Calculated properties

| formula | case | functional | result |
|---|---|---|---|
| pre-reaction complex of the gas-phase ligand exchange MoOCl3 + Al(CH3)3 → MoO(CH3)Cl2 + Al(CH3)2Cl | doublet state | ωB97X-D3(BJ) | Al-Cl distance (bond that the reaction forms) 3.90 Å; Al-Cl Mayer bond order (bond that the reaction forms) 0.00 |
| intermediate of the gas-phase ligand exchange TiCpCl3 + AlH3 → TiHCpCl2 + AlH2Cl | singlet state, old and new bonds both present | ωB97X-D3(BJ) | Al-Cl distance (bond that the reaction forms) 2.22 Å; Al-Cl Mayer bond order (bond that the reaction forms) 0.72 |
| the reactant complex of the gas-phase ligand exchange RhCl3 + AlI3 → RhCl2I + AlClI2 | singlet | ωB97X-D3(BJ) | Al-Cl distance (bond that the reaction forms) 2.45 Å; Al-Cl Mayer bond order (bond that the reaction forms) 0.44 |
| pre-reaction complex of the gas-phase ligand exchange MoOCl3 + AlI3 → MoOCl2I + AlClI2 | doublet state | ωB97X-D3(BJ) | Al-Cl distance (bond that the reaction forms) 4.37 Å; Al-Cl Mayer bond order (bond that the reaction forms) 0.00 |
| an intermediate of the gas-phase ligand exchange AlCl3 + AlI3 → AlCl2I + AlClI2 | singlet, with both the old and the new bonds | ωB97X-D3(BJ) | Al-Cl distance (bond that the reaction breaks) 2.25 Å; Al-Cl Mayer bond order (bond that the reaction breaks) 0.72; Al-I distance (bond that the reaction breaks) 2.60 Å; Al-I Mayer bond order (bond that the reaction breaks) 0.74; Al-I distance (bond that the reaction forms) 2.59 Å; Al-I Mayer bond order (bond that the reaction forms) 0.75 |
| gaseous AlCl(NiPr2)⁺ | singlet, cation of: chloro(diisopropylamido)aluminium | ωB97X-D3(BJ) | Al-Cl distance 2.021 Å; Al-N distance 1.716 Å; Cl-Al-N angle 168 degrees |
| AlCl3 + SiH2I2 → AlCl2I + SiH2ClI ligand-exchange transition state in the gas phase | along the singlet reaction coordinate | ωB97X-D3(BJ) | Al-Cl distance (breaking bond) 2.25 Å; Al-Cl Mayer bond order (breaking bond) 0.71; Si-I distance (breaking bond) 2.78 Å; Si-I Mayer bond order (breaking bond) 0.61; Al-I distance (forming bond) 2.54 Å; Al-I Mayer bond order (forming bond) 0.81 |
| initial complex formed between Al(CH3)2Cl and CH3OH in the gas phase before protolytic cleavage to Al(CH3O)(CH3)2 and HCl | total electron spin 0 | ωB97X-D3(BJ) | Al-Cl distance (bond that the reaction breaks) 2.16 Å; Al-Cl Mayer bond order (bond that the reaction breaks) 1.03; H-O distance (bond that the reaction breaks) 0.97 Å; H-O Mayer bond order (bond that the reaction breaks) 0.93; Al-O distance (bond that the reaction forms) 1.99 Å; Al-O Mayer bond order (bond that the reaction forms) 0.47 |
| product complex of the gas-phase ligand exchange NbCl5 + Al(N(CH3)2)3 → Nb(N(CH3)2)Cl4 + Al(N(CH3)2)2Cl | total electron spin 0 | ωB97X-D3(BJ) | Al-Cl distance (bond that the reaction forms) 2.26 Å; Al-Cl Mayer bond order (bond that the reaction forms) 0.65 |
| gas-phase ligand exchange Ni(acac)2 + AlCl3 → Ni(acac)Cl + Al(acac)Cl2 | acac: acetylacetonate | ωB97X-D3(BJ) | Al-Cl distance (reacting bond in the second reactant) 2.07 Å; Al-Cl Mayer bond order (reacting bond in the second reactant) 1.27; Hirshfeld charge on the Al in the second reactant 0.54 e |
| gaseous AlCl2(NiPr2) | - | PBE0-D3(BJ) | Al-Cl distance (centre to ligand) 2.089 Å; Al-N distance (centre to ligand) 1.758 Å; intrinsic atomic orbital charge on the central Al 1.05 e; Bader charge on the central Al 2.40 e |
| gaseous AlCl2(iPr-amd) | iPr-amd: N,N'-diisopropylacetamidinato | PBE0-D3(BJ) | Al-Cl distance (centre to ligand) 2.111 Å; Al-N distance (centre to ligand) 1.893 Å; intrinsic atomic orbital charge on the central Al 1.05 e; Bader charge on the central Al 2.46 e |
| the gas-phase abstraction AlCl3 + CH3 → AlCl2 + CH3Cl | - | ωB97X-D3(BJ) | Al-Cl distance (reacting bond in the first reactant) 2.07 Å; Al-Cl Mayer bond order (reacting bond in the first reactant) 1.27; Hirshfeld charge on the Al in the first reactant 0.54 e |
| an intermediate of the gas-phase ligand exchange ReCl5 + AlH3 → ReHCl4 + AlH2Cl | triplet, with both the old and the new bonds, off the path | ωB97X-D3(BJ) | Al-Cl distance (bond that the reaction forms) 2.25 Å; Al-Cl Mayer bond order (bond that the reaction forms) 0.73 |
| gas-phase VCl4 + Al(CH3)3 ligand-exchange product complex before dissociation into V(CH3)Cl3 and Al(CH3)2Cl | doublet state | ωB97X-D3(BJ) | Al-Cl distance (bond that the reaction forms) 2.27 Å; Al-Cl Mayer bond order (bond that the reaction forms) 0.64 |
| transition state for the abstraction channel leading to AlCl2 + CH3Cl in the gas-phase reaction of AlCl3 with CH3 | doublet-state reaction | ωB97X-D3(BJ) | Al-Cl distance (breaking bond) 2.22 Å; Al-Cl Mayer bond order (breaking bond) 0.93; C-Cl distance (forming bond) 2.03 Å; C-Cl Mayer bond order (forming bond) 0.56 |
| gaseous AlCl2(hfac) | name: dichloro(hexafluoroacetylacetonato)aluminium | ωB97X-D3(BJ) | Al-Cl distance (center to ligand) 2.083 Å; Al-O distance (center to ligand) 1.828 Å; Cl-Al-Cl angle 121 degrees; Cl-Al-O angle 110 degrees; O-Al-O angle 94 degrees |
| an intermediate of the gas-phase ligand exchange HfCl4 + Al(C2H5)3 → Hf(C2H5)Cl3 + Al(C2H5)2Cl | singlet, with both the old and the new bonds | ωB97X-D3(BJ) | Al-Cl distance (bond that the reaction forms) 2.25 Å; Al-Cl Mayer bond order (bond that the reaction forms) 0.72 |
| intermediate in the gas-phase exchange of ligands between ZnCl2 and AlH(CH3)2 to give ZnHCl and Al(CH3)2Cl | singlet state, old and new bonds both present | ωB97X-D3(BJ) | Al-Cl distance (bond that the reaction forms) 2.28 Å; Al-Cl Mayer bond order (bond that the reaction forms) 0.61 |
| the transition state of the gas-phase ligand exchange NbCl5 + AlH(CH3)2 → NbHCl4 + Al(CH3)2Cl | singlet path, step 2 of 2 | ωB97X-D3(BJ) | Al-Cl distance (bond that the reaction forms) 2.22 Å; Al-Cl Mayer bond order (bond that the reaction forms) 0.74 |
| gaseous AlCl2(NCO) | name: dichloro(isocyanato)aluminium | ωB97X-D3(BJ) | Al-Cl distance (center to ligand) 2.067 Å; Al-N distance 1.746 Å; Cl-Al-Cl angle 120 degrees; Cl-Al-N angle 120 degrees |
| the gas-phase silylation AlCl3 + SiH2Cl2 → Al(SiHCl2)Cl2 + HCl | - | ωB97X-D3(BJ) | Al-Cl distance (reacting bond in the first reactant) 2.07 Å; Al-Cl Mayer bond order (reacting bond in the first reactant) 1.27; Hirshfeld charge on the Al in the first reactant 0.54 e; H-Si distance (reacting bond in the second reactant) 1.47 Å; H-Si Mayer bond order (reacting bond in the second reactant) 0.94 |
| gaseous AlCl2(NEt2) | - | PBE0-D3(BJ) | Al-Cl distance (centre to ligand) 2.085 Å; Al-N distance (centre to ligand) 1.752 Å; intrinsic atomic orbital charge on the central Al 1.07 e; Bader charge on the central Al 2.40 e |
| gas-phase PtCl2(CO)2 + Al(CH3)3 ligand-exchange product complex before dissociation into Pt(CH3)Cl(CO)2 and Al(CH3)2Cl | total electron spin 0 | ωB97X-D3(BJ) | Al-Cl distance (bond that the reaction forms) 2.18 Å; Al-Cl Mayer bond order (bond that the reaction forms) 0.90 |
| AlCl3 + AlH3 → AlHCl2 + AlH2Cl (gas-phase ligand exchange) | - | ωB97X-D3(BJ) | Al-Cl distance (reacting bond in the first reactant) 2.07 Å; Al-Cl Mayer bond order (reacting bond in the first reactant) 1.27; Hirshfeld charge on the Al in the first reactant 0.54 e; Al-H distance (reacting bond in the second reactant) 1.59 Å; Al-H Mayer bond order (reacting bond in the second reactant) 0.95; Hirshfeld charge on the Al in the second reactant 0.49 e |
| pre-reaction complex of the gas-phase ligand exchange Al(CH3)2Cl + AlI3 → Al(CH3)2I + AlClI2 | total electron spin 0 | ωB97X-D3(BJ) | Al-Cl distance (bond that the reaction forms) 4.38 Å; Al-Cl Mayer bond order (bond that the reaction forms) 0.00 |
| gaseous [AlCl2(OtBu)]2 | - | PBE0-D3(BJ) | Al-Cl distance (centre to ligand) 2.102 Å; Al-O distance (centre to ligand) 1.815 Å; intrinsic atomic orbital charge on the central Al 1.11 e; Bader charge on the central Al 2.49 e; distance between the two central atoms 2.737 Å |
| pre-reaction complex of the gas-phase ligand exchange SiCl4 + Al(C2H5)3 → SiCl3CH2CH3 + Al(C2H5)2Cl | total electron spin 0 | ωB97X-D3(BJ) | Al-Cl distance (bond that the reaction forms) 2.79 Å; Al-Cl Mayer bond order (bond that the reaction forms) 0.17 |
| gas-phase AlCl3 + AlH(CH3)2 ligand-exchange product complex before dissociation into AlHCl2 and Al(CH3)2Cl | total electron spin 0 | ωB97X-D3(BJ) | Al-Cl distance (bond that the reaction forms) 2.32 Å; Al-Cl Mayer bond order (bond that the reaction forms) 0.57 |
| gaseous AlCl2(OPh)⁻ | doublet, anion of: dichloro(phenoxo)aluminium | ωB97X-D3(BJ) | Al-Cl distance (center to ligand) 2.196 Å; Al-O distance 1.769 Å; Cl-Al-Cl angle 107 degrees; Cl-Al-O angle 108 degrees |
| SnCl4 + Al(C2H5)3 → Sn(C2H5)Cl3 + Al(C2H5)2Cl ligand-exchange transition state in the gas phase | along the singlet reaction coordinate | ωB97X-D3(BJ) | Al-Cl distance (forming bond) 2.51 Å; Al-Cl Mayer bond order (forming bond) 0.33 |
| reactant adduct of the vapor-phase abstraction step Al(CH3)2Cl + SiCl3 → Al(CH3)2 + SiCl4 | doublet state | ωB97X-D3(BJ) | Al-Cl distance (bond that the reaction breaks) 2.18 Å; Al-Cl Mayer bond order (bond that the reaction breaks) 0.91; Si-Cl distance (bond that the reaction forms) 2.92 Å; Si-Cl Mayer bond order (bond that the reaction forms) 0.22 |